First-principles data

- Sr3Ca3GeO8 (space group C2/m): r2SCAN+D3(BJ)-ATM (remark: doubtful: it includes the strain energy of another functional's geometry) ΔE_mix vs. Fm-3m Ca₆GeO₈ and Fm-3m Sr₆GeO₈ 33.67 meV per atom
- Sr₅CaGeO₈ (space group Immm): vdW-DF3-opt2 ΔE_mix vs. Fm-3m Ca₆GeO₈ and Fm-3m Sr₆GeO₈ 13.38 meV per atom